First-principles data

At the r2SCAN+rVV10//rev-vdW-DF2 level, Rh(hfac)(CO)2 adsorbed on Rh(211) (hfac: hexafluoroacetylacetonate) (remark: the same calculation in rev-vdW-DF2 missed its lab check on binding energies; the slab's lower magnetic state isn't used) shows a harmonic free energy of adsorption at 10 Pa (200 °C) of -3.33 eV, a harmonic free energy of adsorption at 10 Pa (300 °C) of -3.04 eV and a harmonic free energy of adsorption at 10 Pa (400 °C) of -2.76 eV.

At the r2SCAN level, a Ga atom (bonded to 5 O; to 4 O without the defect; 2.37 Å from the defect) at interstitial H (charge -1; as a hydroxyl; nearest metals Ga at 2.4 Å, In at 2.6 Å, Ga at 2.7 Å, Ga at 2.9 Å and Zn at 3.1 Å) in amorphous InGaZnO4 (cooled at 3 K/ps) (remark: not checked against measurements; a learned potential made the glass; metals trap two of the electrons, and in HSE06 such forms are almost never as stable as charge +1; without the cell's charged background, about 0.2 eV higher per unit of positive charge; with the core hole its sign may differ) shows an initial-state Ga 1s binding-energy shift (relative to its element's mean in the defect-free film) of -0.01 eV and an initial-state Ga 1s binding-energy shift (relative to the same atom without the defect) of -0.20 eV.